Calculated properties

Calculations on Er7DyFeTl3 [P63mc] with GGA-PBE (remark: 4f levels left out) yield a calculated band gap on the k-point mesh, which may exceed the true gap (0 if below 0.1 eV) of 0.00 eV.

Calculations on orthorhombic Fe9 Mg2 O16 Zn1 [C222, orthorhombic] with r²SCAN yield a calculated band gap on the k-point mesh, which may exceed the true gap (0 if below 0.1 eV) of 0.00 eV.

Calculations on hexagonal Co1 Ga1 S7 Sm3 [P63, hexagonal] with GGA-PBE (remark: 4f levels left out) yield a calculated band gap on the k-point mesh, which may exceed the true gap (0 if below 0.1 eV) of 0.00 eV.

With GGA-PBE, we obtain for tetragonal As1 Mn1 Zr4 [P4/mcc, tetragonal] a calculated band gap on the k-point mesh, which may exceed the true gap (0 if below 0.1 eV) of 0.00 eV.